Q: What does r2SCAN+rVV10 give for the rhombohedral TiSnCl$_{6}$ (0001) surface (R3, No. 146) (remark: may be polar)?
A: The surface energy is 0.35 J/m2.

Task: estimate the r2SCAN+rVV10 result for triclinic LiBe$_{5}$NOF$_{12}$ (P1, No. 1).
Answer: bulk modulus 24 GPa

Task: estimate the r²SCAN result for Hf2PbB (P63/mmc).
Answer: volume 19.2 Å³/atom

Q: What does r²SCAN give for orthorhombic copper disulfide (Pnnm, No. 58)?
A: The width of the clear window above the lowest plasmon is 0.00 eV, the width of the hyperbolic range of photon energy is 0.00 eV, the chroma C* is 34, the lightness L* is 45, the redness a* is 31 and the yellowness b* is -14.

Task: estimate the r²SCAN result for tetragonal KCo$_{2}$As$_{2}$ (I4/mmm, No. 139).
Answer: net magnetic moment 0.00 μB/atom

Task: estimate the r²SCAN result for cubic LiIn$_{2}$S$_{4}$ (Fd$\bar{3}$m, No. 227).
Answer: formation energy -0.77 eV/atom

Q: What does r²SCAN give for the orthorhombic ThSnNSeI (001) surface (Pmmn, No. 59)?
A: The surface energy is 0.04 J/m2.

Q: What does HSE06 give for half-Heusler LiAlGe (temperature: 300)?
A: The lattice thermal conductivity in its best direction at 300 K by the Boltzmann equation in HSE06 is 17.51 W/(m K), the mean lattice thermal conductivity with one isotope of each element at 300 K by the Boltzmann equation in HSE06 is 18.53 W/(m K), the share of the heat-carrying phonons' scattering that is by four-phonon collisions in HSE06 at 300 K is 5 %, the free path beyond which half of the heat is carried at 300 K by the Boltzmann equation in HSE06 is 85.0 nm, the lattice thermal conductivity along a at 300 K by the Boltzmann equation in HSE06 is 17.51 W/(m K) and the lattice thermal conductivity along b at 300 K by the Boltzmann equation in HSE06 is 17.51 W/(m K).

Task: estimate the r²SCAN result for the orthorhombic Pb$_{4}$Sn$_{2}$TaAsO$_{13}$ (010) surface (Pmn2$_{1}$, No. 31).
Answer: surface energy 0.74 J/m2

Task: estimate the r²SCAN result for ZnGa4ON4 (Imm2) (temperature: 300).
Answer: lattice thermal conductivity in its best direction at 300 K by the Boltzmann equation in r2SCAN 46.60 W/(m K), mean lattice thermal conductivity with one isotope of each element at 300 K by the Boltzmann equation in r2SCAN 39.71 W/(m K), share of the heat-carrying phonons' scattering that is by four-phonon collisions at 300 K by the Boltzmann equation in r2SCAN 9.1 %, free path beyond which half of the heat is carried at 300 K by the Boltzmann equation in r2SCAN 95.7 nm, lattice thermal conductivity along a at 300 K by the Boltzmann equation in r2SCAN 46.60 W/(m K) and lattice thermal conductivity along b at 300 K by the Boltzmann equation in r2SCAN 43.45 W/(m K)

Task: estimate the r2SCAN+D4 result for hexagonal titanium diselenide (P6$_{3}$/mmc, No. 194).
Answer: formation energy -1.17 eV/atom

Q: What does r²SCAN give for Co13Al11 (P4/mmm)?
A: The formation energy is -0.47 eV/atom.

Q: What does r²SCAN give for the hexagonal Ta$_{5}$Ga$_{3}$C (0001) surface (P6$_{3}$/mcm, No. 193)?
A: The work function is 3.63 eV.

Q: What does r²SCAN give for hexagonal dihafnium selenide (P6$_{3}$/mmc, No. 194)?
A: The bulk modulus is 124 GPa.

Task: estimate the LDA result for orthorhombic Hf$_{2}$RhIr (Cmcm, No. 63).
Answer: formation energy -0.93 eV/atom

Q: What does r²SCAN give for rhombohedral BaY$_{2}$ReIrH$_{12}$ (R3m, No. 160)?
A: The volume is 11.4 Å³/atom.

Q: What does PBEsol give for OsSi2 (C2/m)?
A: The net magnetic moment is 0.00 μB/atom.

Task: estimate the DD-r2SCANH with spin-orbit coupling result for monoclinic Zn(OH)$_{2}$·H$_{2}$O (Cc, No. 9).
Answer: excess of the least direct gap over the band gap by DD-r2SCANH 0.00 eV

Task: estimate the r²SCAN result for Lu3Mg2GaTi2O12 (I41/acd).
Answer: volume 11.6 Å³/atom

Task: estimate the r²SCAN result for B2PN (I-42d) (temperature: 300, grain: 20).
Answer: lattice thermal conductivity in its best direction at 300 K by the Boltzmann equation in r2SCAN 185.12 W/(m K), mean lattice thermal conductivity with one isotope of each element at 300 K by the Boltzmann equation in r2SCAN 192.08 W/(m K), share of the heat-carrying phonons' scattering that is by four-phonon collisions at 300 K by the Boltzmann equation in r2SCAN 1.1 %, free path beyond which half of the heat is carried at 300 K by the Boltzmann equation in r2SCAN 197.3 nm, lattice thermal conductivity along a at 300 K by the Boltzmann equation in r2SCAN 185.12 W/(m K) and lattice thermal conductivity along b at 300 K by the Boltzmann equation in r2SCAN 185.12 W/(m K)

Q: What does r²SCAN give for monoclinic Cs$_{2}$Cr$_{3}$Hf$_{4}$Si$_{3}$O$_{24}$ (C2, No. 5)?
A: The formation energy is -2.79 eV/atom.

Q: What does r2SCAN+rVV10 give for monoclinic RhSi$_{4}$O$_{8}$N$_{2}$Br (P2$_{1}$/m, No. 11)?
A: The density is 2.94 g/cm³, the energy above competing phases is 98 meV/atom and the cohesive energy is 5.93 eV/atom.

Q: What does DD-r2SCANH with spin-orbit coupling give for cubic yttrium oxide (Ia$\bar{3}$, No. 206)?
A: The calculated band gap is 6.81 eV.
Experimentally, it has a band gap of 5.6 eV (approximate value).

Task: estimate the r²SCAN result for orthorhombic Hf$_{2}$BeB$_{3}$ (Pmm2, No. 25).
Answer: volume 10.5 Å³/atom

Task: estimate the r2SCAN+rVV10 result for orthorhombic K$_{2}$AgInSb$_{2}$ (Ibam, No. 72).
Answer: formation energy -0.44 eV/atom

Task: estimate the HSE06+D3 result for rhombohedral ordered Ga$_{0.5}$Al$_{0.5}$Sb (R3m, No. 160).
Answer: formation energy -0.18 eV/atom

Task: estimate the Boltzmann equation in r2SCAN result for orthorhombic Ba$_{2}$ZnAs$_{2}$ (Ibam, No. 72) (temperature: 300).
Answer: mean lattice thermal conductivity at 300 K by the Boltzmann equation in r2SCAN 1.39 W/(m K), lattice thermal conductivity in its worst direction at 300 K by the Boltzmann equation in r2SCAN 1.11 W/(m K), ratio of the best direction's lattice thermal conductivity to the worst's at 300 K by the Boltzmann equation in r2SCAN 1.54, mean width of the phonons, as a share of their frequency, in r2SCAN at 300 K 2.7 % and share of the lattice thermal conductivity that is tunnelling between modes in r2SCAN at 300 K 9.00 %

Task: estimate the r²SCAN result for tetragonal BaRu$_{4}$O$_{8}$ (I4/m, No. 87).
Answer: largest atomic moment 0.57 μB, magnetisation 0.00 T, size of the spin polarisation at Fermi level 0.00 % and lead of parallel spins over the best other order -29 meV per magnetic atom

Q: What does r²SCAN give for cubic tungsten trioxide (Fd$\bar{3}$m, No. 227)?
A: The bulk modulus is 137 GPa.
Experiment gives WO3 (P21/c) a bulk modulus of 27 GPa.

Task: estimate the phonons alone in r2SCAN, at 300 K result for Na3CaLaN (P3m1) (spin-orbit: if heavy).
Answer: phonon-limited resistivity at 300 K in r2SCAN, with any correction for spin-orbit coupling 60.72 μΩ cm and mean free path of electrons at 300 K in r2SCAN, with any correction for spin-orbit coupling 5.6 nm

Q: What does r²SCAN give for tetragonal BaMg$_{2}$WN$_{4}$ (I$\bar{4}$2m, No. 121)?
A: The calculated band gap is 2.76 eV.

Task: estimate the r²SCAN result for the monoclinic Pm$_{2}$Si$_{2}$O$_{7}$ (102) surface (P2$_{1}$/c, No. 14).
Answer: surface energy 1.10 J/m2